crystal & system & theory & remark & result \\
\hline
single gas-phase pair of neutral Al and La atoms & lowest-energy electronic solution found, interaction potential in units of the bare nucleus–nucleus Coulomb energy & scalar-relativistic r2SCAN & not checked against measurements & screening function Φ(R = 0.25 Å) 0.181; screening function Φ(R = 0.3 Å) 0.144; screening function Φ(R = 0.35 Å) 0.115; screening function Φ(R = 0.4 Å) 0.0919; screening function Φ(R = 0.45 Å) 0.0745; screening function Φ(R = 0.5 Å) 0.0617 \\
interstitial O in amorphous Ga-Zn oxide (Ga:Zn = 1:1) & charge -2, as an oxide ion, with O bonded to Ga at 1.97 Å, Zn at 1.97 Å, Ga at 2.09 Å, Ga at 2.17 Å & r2SCAN meta-GGA & a learned potential made the glass & harmonic frequency of the defect's highest localized mode with the host clamped 519 cm⁻¹; Bader charge q_Bader of that O -1.33 e \\